First-principles data

Crystal & Symmetry & Theory & Remark & Sc2AlN3–Sc2GaN3 mixing energy (Cmc21 endmembers as reference) [meV per atom] \\
\hline
GaAlSc4N6 & No. 8 & SevenNet-l3i5 (machine-learned potential) & doubtful & 2.285 \\